{"formula": "amorphous form of InGaZnO4", "case": "Zn atom (bonded to 4 O; 3.36 Å from the defect) at interstitial H (charge -1; as H on metal; nearest metals Zn at 1.7 Å, Ga at 1.7 Å, Zn at 2.7 Å, Ga at 3.2 Å and Ga at 3.2 Å)", "xc": "r2SCAN meta-GGA", "remark": "such values missed their lab check; a learned potential made the glass; usually not the lowest form at this charge", "⁶⁷Zn quadrupole coupling constant (C_Q) [MHz]": -23.6, "EFG asymmetry parameter η": 0.36}
{"formula": "amorphous In-Ga-Zn oxide (In:Ga:Zn = 3:1:2)", "case": "Zn atom (bonded to 5 O; to 4 O without the defect; 1.85 Å from the defect) at an O vacancy (charge +2; the missing O was bonded to 3 In and 1 Zn; nearest metals Zn at 1.9 Å, In at 1.9 Å, In at 2.6 Å, In at 2.9 Å and In at 3.0 Å)", "xc": "HSE06 on r2SCAN geometries", "remark": "such values missed their lab check; a learned potential made the glass", "⁶⁷Zn quadrupole coupling constant (C_Q) [MHz]": 25.0}
{"formula": "amorphous phase of In-Ga-Zn-O with 1:1:2 cation stoichiometry", "case": "Zn atom (bonded to 4 O; 3.79 Å from the defect) at an O vacancy holding one H (charge +1; as H on metal; the missing O was bonded to 1 In, 1 Ga and 2 Zn; nearest metals Zn at 1.9 Å, Ga at 1.9 Å, In at 2.2 Å, Zn at 2.4 Å and In at 3.4 Å)", "xc": "LAK on r2SCAN geometries", "remark": "such values missed their lab check; a learned potential made the glass", "⁶⁷Zn quadrupole coupling constant (C_Q) [MHz]": 36.0}
{"formula": "amorphous In-Ga-Zn oxide (In:Ga:Zn = 1:3:6)", "case": "Zn atom (bonded to 4 O; 3.82 Å from the defect) at an O vacancy holding one H (charge -1; as H on metal; the missing O was bonded to 1 Ga and 3 Zn; nearest metals Zn at 1.4 Å, Zn at 1.4 Å, Zn at 1.6 Å, Zn at 3.4 Å and Zn at 3.4 Å)", "xc": "r2SCAN meta-GGA", "remark": "such values missed their lab check; a learned potential made the glass; metals trap two of the electrons, and in HSE06 such forms are almost never as stable as charge +1", "⁶⁷Zn quadrupole coupling constant (C_Q) [MHz]": -15.7, "EFG asymmetry parameter η": 0.81}
{"formula": "amorphous In-Zn-O with In:Zn = 1:3", "case": "Zn atom (bonded to 4 O; 3.34 Å from the defect) at an O vacancy (charge 0; the missing O was bonded to 2 In and 2 Zn; nearest metals Zn at 1.5 Å, In at 1.9 Å, In at 2.4 Å, Zn at 2.6 Å and Zn at 3.0 Å)", "xc": "r2SCAN meta-GGA", "remark": "such values missed their lab check; a learned potential made the glass; it may ionize in a larger cell; includes a lasting rearrangement of the glass", "⁶⁷Zn quadrupole coupling constant (C_Q) [MHz]": 21.6, "EFG asymmetry parameter η": 0.83}
{"formula": "amorphous phase of In-Ga-Zn-O with 5:1:6 cation stoichiometry", "case": "Zn atom (bonded to 4 O; 2.59 Å from the defect) at an O vacancy holding one H (charge -1; as H on metal; the missing O was bonded to 2 In and 2 Zn; nearest metals Zn at 1.8 Å, In at 2.0 Å, Zn at 2.3 Å, In at 2.7 Å and In at 3.7 Å)", "xc": "LAK on r2SCAN geometries", "remark": "such values missed their lab check; a learned potential made the glass; it may ionize in a larger cell; metals trap two of the electrons, and in HSE06 such forms are almost never as stable as charge +1", "⁶⁷Zn quadrupole coupling constant (C_Q) [MHz]": 21.3}
{"formula": "amorphous Ga-Zn oxide (Ga:Zn = 1:5)", "case": "Zn atom (bonded to 4 O; 2.75 Å from the defect) at interstitial H (charge -1; as H on metal; nearest metals Zn at 1.6 Å, Zn at 2.7 Å, Zn at 2.8 Å, Zn at 3.0 Å and Zn at 3.2 Å)", "xc": "HSE06 on r2SCAN geometries", "remark": "such values missed their lab check; a learned potential made the glass; usually not the lowest form at this charge; includes a lasting rearrangement of the glass", "⁶⁷Zn quadrupole coupling constant (C_Q) [MHz]": -34.3}
{"formula": "amorphous phase of In-Ga-Zn-O with 2:1:1 cation stoichiometry", "case": "Zn atom (bonded to 4 O at 1.93 to 2.16 Å), melt-quench model no. 7, without defects", "xc": "r2SCAN with semicore states", "remark": "such values missed their lab check; a learned potential made the glass", "⁶⁷Zn quadrupole coupling constant (C_Q) [MHz]": 25.7}
{"formula": "amorphous phase of In-Ga-Zn-O with 10:1:1 cation stoichiometry", "case": "Zn atom (bonded to 5 O; 2.16 Å from the defect) at an O vacancy (charge +2; the missing O was bonded to 2 In and 1 Zn; nearest metals In at 2.1 Å, Zn at 2.2 Å, In at 2.6 Å, In at 3.3 Å and In at 3.4 Å)", "xc": "HSE06 on r2SCAN geometries", "remark": "such values missed their lab check; a learned potential made the glass", "⁶⁷Zn quadrupole coupling constant (C_Q) [MHz]": 20.2}